{"compound": "rhombohedral As2HgP2Zn", "space_group": "R3m, #160", "system": "2:2 superlattice", "method": "DFT (PBEsol)", "cell volume per atom [Å3/atom]": 19.9}
{"compound": "tetragonal FPbSbZn", "space_group": "P4/nmm, #129", "method": "optPBE-vdW", "remark": "doubtful: it includes the strain energy of another functional's geometry", "formation enthalpy [eV atom⁻¹]": -0.91}
{"compound": "BaSrMgZnN", "space_group": "Pmm2", "system": "2 + 2 superlattice", "method": "PET-MAD-S 1.6 (machine-learned potential)", "bulk modulus [GPa]": 40}
{"compound": "triclinic Co2Hf4NiPt", "space_group": "P-1, #2", "system": "2:2 superlattice", "method": "r2SCAN meta-GGA", "cell volume per atom [Å3/atom]": 16.4}
{"compound": "tetragonal AlHfInTi", "space_group": "P4mm, #99", "method": "HSE12s+SOC", "calculated bandgap [eV]": 0.00}
{"compound": "tetragonal In2LiSnSr", "space_group": "I4mm, #107", "method": "TASK", "calculated bandgap [eV]": 0.00}
{"compound": "orthorhombic Co3Ir2Ni3", "space_group": "Pmn21, #31", "system": "2:2 superlattice", "method": "HSE06 hybrid DFT", "net spin moment [Bohr magnetons per atom]": 1.37}
{"compound": "tetragonal FeGa2Ir4Zn", "space_group": "P4/mmm, #123", "method": "r2SCAN meta-GGA", "formation enthalpy [eV atom⁻¹]": -0.39}
{"compound": "rhombohedral NaSe2Tb", "space_group": "R-3m, #166", "method": "HSE06 hybrid DFT", "calculated bandgap [eV]": 1.10}
{"compound": "triclinic H2In2SSe", "space_group": "P1, #1", "system": "1:1 superlattice", "method": "rev-vdW-DF2", "cell volume per atom [Å3/atom]": 24.1}
{"compound": "tetragonal CMgZn", "space_group": "P4/nmm, #129", "system": "1:1 superlattice", "method": "PET-OMat-S (machine-learned potential)", "cell volume per atom [Å3/atom]": 12.5}
{"compound": "Ir3SiGe", "space_group": "P2/c", "system": "2 + 2 superlattice", "method": "DFT (PBEsol)", "cell volume per atom [Å3/atom]": 14.6}